First-principles data

We ran DFT (r2SCAN) on tetragonal Y₂GaAlC (P4/mmm) and found that its elastic constant (C11) is 201 GPa, its elastic constant (C12) is 17.3 GPa, its elastic constant (C13) is 59.8 GPa, its elastic constant (C33) is 208 GPa, its elastic constant (C44) is 85.0 GPa and its elastic constant (C66) is 48.6 GPa. We ran DFT (r2SCAN) on orthorhombic ScNiAl (Pnma) and found that its elastic constant (C11) is 163 GPa, its elastic constant (C12) is 75.6 GPa, its elastic constant (C13) is 91.8 GPa, its elastic constant (C22) is 196 GPa, its elastic constant (C23) is 94.7 GPa and its elastic constant (C33) is 173 GPa. When monoclinic Fe₆O₇F₅ (C2) is calculated with r²SCAN+U, the elastic constant (C46) is 23.5 GPa. We ran DFT (r2SCAN) on orthorhombic CeRu₂Al₁₀ (Cmcm) and found that its elastic constant (C11) is 240 GPa, its elastic constant (C12) is 52.3 GPa, its elastic constant (C13) is 54.0 GPa, its elastic constant (C22) is 268 GPa, its elastic constant (C23) is 52.7 GPa and its elastic constant (C33) is 231 GPa. We ran r²SCAN+rVV10 on triclinic Ba(PF₆)₂ (P1) and found that its elastic constant (C44) is 8.1 GPa, its elastic constant (C55) is 7.1 GPa, its elastic constant (C66) is 9.6 GPa, its elastic constant (C14) is 1.5 GPa, its elastic constant (C15) is -1.6 GPa and its elastic constant (C16) is -0.4 GPa. We ran DFT (r2SCAN) on trigonal Ba₃Ga₂ZrO₈ (P3̄m1) and found that its elastic constant (C11) is 189 GPa, its elastic constant (C12) is 62.4 GPa, its elastic constant (C13) is 52.5 GPa, its elastic constant (C33) is 235 GPa, its elastic constant (C44) is 37.6 GPa and its elastic constant (C14) is -6.5 GPa. When orthorhombic V₂Te₂O₉ (Fdd2) is calculated with DFT (r2SCAN), the elastic constant (C11) is 75.7 GPa, the elastic constant (C12) is 14.9 GPa, the elastic constant (C13) is 27.9 GPa, the elastic constant (C22) is 75.8 GPa, the elastic constant (C23) is 15.3 GPa and the elastic constant (C33) is 90.4 GPa. We ran r²SCAN+rVV10 on rhombohedral Y₅Sc₃Sb₈ (R3̄m) and found that its elastic constant (C11) is 119 GPa, its elastic constant (C12) is 35.0 GPa, its elastic constant (C13) is 49.0 GPa, its elastic constant (C33) is 105 GPa, its elastic constant (C44) is 55.5 GPa and its elastic constant (C14) is -19.8 GPa. We ran DFT (r2SCAN) on SrCaNi2In4 (Amm2) and found that its elastic constant (C11) is 104 GPa, its elastic constant (C12) is 55.1 GPa, its elastic constant (C13) is 35.4 GPa, its elastic constant (C22) is 108 GPa, its elastic constant (C23) is 39.4 GPa and its elastic constant (C33) is 64.3 GPa. When orthorhombic Fe₁₃Ga₃ (Amm2) is calculated with DFT (r2SCAN), the elastic constant (C11) is 294 GPa, the elastic constant (C12) is 146 GPa, the elastic constant (C13) is 25.4 GPa, the elastic constant (C22) is 199 GPa, the elastic constant (C23) is 143 GPa and the elastic constant (C33) is 279 GPa. We ran r²SCAN+rVV10 on rhombohedral MgAl₂Se₄ (R3̄m) and found that its elastic constant (C11) is 96.2 GPa, its elastic constant (C12) is 35.7 GPa, its elastic constant (C13) is 12.7 GPa, its elastic constant (C33) is 46.9 GPa, its elastic constant (C44) is 11.6 GPa and its elastic constant (C14) is -1.6 GPa. When triclinic RbKSnSeS₂ (P1̄) is calculated with r²SCAN+rVV10, the elastic constant (C11) is 36.8 GPa, the elastic constant (C12) is 8.1 GPa, the elastic constant (C13) is 5.7 GPa, the elastic constant (C22) is 35.2 GPa, the elastic constant (C23) is 17.8 GPa and the elastic constant (C33) is 31.3 GPa. When tetragonal Sc₂AuGe₂ (P4/mbm) is calculated with DFT (r2SCAN), the elastic constant (C11) is 160 GPa, the elastic constant (C12) is 90.2 GPa, the elastic constant (C13) is 73.7 GPa, the elastic constant (C33) is 167 GPa, the elastic constant (C44) is 73.3 GPa and the elastic constant (C66) is 55.0 GPa. When C13H16AgBrN2 (P-1) is calculated with r²SCAN+rVV10, the elastic constant (C11) is 23.0 GPa, the elastic constant (C12) is 8.0 GPa, the elastic constant (C13) is 7.9 GPa, the elastic constant (C22) is 12.6 GPa, the elastic constant (C23) is 9.2 GPa and the elastic constant (C33) is 17.3 GPa. When monoclinic SrNiHfS₃ (P2₁/m) is calculated with DFT (r2SCAN), the elastic constant (C44) is 38.4 GPa, the elastic constant (C55) is 37.4 GPa, the elastic constant (C66) is 63.8 GPa, the elastic constant (C15) is -7.6 GPa, the elastic constant (C25) is -0.6 GPa and the elastic constant (C35) is 9.1 GPa. We ran DFT (r2SCAN) on monoclinic Cu₂Au₅Ga₂ (C2/m) and found that its elastic constant (C11) is 163 GPa, its elastic constant (C12) is 92.7 GPa, its elastic constant (C13) is 91.9 GPa, its elastic constant (C22) is 174 GPa, its elastic constant (C23) is 120 GPa and its elastic constant (C33) is 169 GPa. We ran DFT (r2SCAN) on tetragonal Ti₅VFe₄ (P4/mmm) and found that its elastic constant (C11) is 349 GPa, its elastic constant (C12) is 76.2 GPa, its elastic constant (C13) is 100 GPa, its elastic constant (C33) is 341 GPa, its elastic constant (C44) is 85.5 GPa and its elastic constant (C66) is 78.6 GPa. When monoclinic RhV₂Se₄ (C2/m) is calculated with DFT (r2SCAN), the elastic constant (C11) is 156 GPa, the elastic constant (C12) is 56.1 GPa, the elastic constant (C13) is 39.3 GPa, the elastic constant (C22) is 128 GPa, the elastic constant (C23) is 44.8 GPa and the elastic constant (C33) is 150 GPa. We ran DFT (r2SCAN) on orthorhombic Sc₆CrRu₅ (Cmmm) and found that its elastic constant (C11) is 209 GPa, its elastic constant (C12) is 112 GPa, its elastic constant (C13) is 83.6 GPa, its elastic constant (C22) is 211 GPa, its elastic constant (C23) is 84.4 GPa and its elastic constant (C33) is 235 GPa. We ran DFT (r2SCAN) on tetragonal Y₂MgCu (P4/mmm) and found that its elastic constant (C11) is 93.7 GPa, its elastic constant (C12) is 36.1 GPa, its elastic constant (C13) is 41.0 GPa, its elastic constant (C33) is 63.6 GPa, its elastic constant (C44) is 40.4 GPa and its elastic constant (C66) is 27.0 GPa. When orthorhombic CaAgIn₆ (Cmmm) is calculated with DFT (r2SCAN), the elastic constant (C44) is 1.3 GPa, the elastic constant (C55) is 21.9 GPa and the elastic constant (C66) is 1.7 GPa. When Y6C2PTe3 (C2/m) is calculated with DFT (r2SCAN), the elastic constant (C11) is 161 GPa, the elastic constant (C12) is 43.8 GPa, the elastic constant (C13) is 50.0 GPa, the elastic constant (C22) is 162 GPa, the elastic constant (C23) is 49.6 GPa and the elastic constant (C33) is 158 GPa. When cubic Ho₁₀Mn₁₃C₁₈ (I4̄3m) is calculated with DFT (r2SCAN), the elastic constant (C11) is 315 GPa, the elastic constant (C12) is 64.3 GPa and the elastic constant (C44) is 88.7 GPa. When Ag3(NO3)2(SCN) (P-1) is calculated with DFT (r2SCAN), the elastic constant (C11) is 37.2 GPa, the elastic constant (C12) is 28.4 GPa, the elastic constant (C13) is 28.9 GPa, the elastic constant (C22) is 40.9 GPa, the elastic constant (C23) is 33.8 GPa and the elastic constant (C33) is 62.2 GPa. When hexagonal Sc₄GeC₂Bi (P6̄m2) is calculated with DFT (r2SCAN), the elastic constant (C11) is 202 GPa, the elastic constant (C12) is 67.1 GPa, the elastic constant (C13) is 48.3 GPa, the elastic constant (C33) is 191 GPa and the elastic constant (C44) is 54.9 GPa. When Ru3Ir (P63/mmc) is calculated with DFT (r2SCAN), the elastic constant (C11) is 630 GPa, the elastic constant (C12) is 208 GPa, the elastic constant (C13) is 196 GPa, the elastic constant (C33) is 712 GPa and the elastic constant (C44) is 176 GPa. We ran DFT (r2SCAN) on Y2NiN2 (I4/mmm) and found that its elastic constant (C11) is 294 GPa, its elastic constant (C12) is 84.1 GPa, its elastic constant (C13) is 73.4 GPa, its elastic constant (C33) is 333 GPa, its elastic constant (C44) is 64.0 GPa and its elastic constant (C66) is 118 GPa. When cubic LiTaIrGa (F4̄3m) is calculated with DFT (r2SCAN), the elastic constant (C11) is 263 GPa, the elastic constant (C12) is 159 GPa and the elastic constant (C44) is 140 GPa. When C12H14Cl2N2OS (P-1) is calculated with r²SCAN+rVV10, the elastic constant (C45) is 1.7 GPa, the elastic constant (C46) is 4.1 GPa and the elastic constant (C56) is 1.4 GPa. We ran DFT (r2SCAN) on MgTi4S8 (C2/m) and found that its elastic constant (C46) is -2.8 GPa. We ran DFT (r2SCAN) on Y2TiIr3 (P63/mmc) and found that its elastic constant (C11) is 303 GPa, its elastic constant (C12) is 98.2 GPa, its elastic constant (C13) is 117 GPa, its elastic constant (C33) is 296 GPa and its elastic constant (C44) is 29.4 GPa. When orthorhombic TiZn₅ (Cmmm) is calculated with DFT (r2SCAN), the elastic constant (C11) is 179 GPa, the elastic constant (C12) is 89.5 GPa, the elastic constant (C13) is 46.9 GPa, the elastic constant (C22) is 146 GPa, the elastic constant (C23) is 76.9 GPa and the elastic constant (C33) is 185 GPa.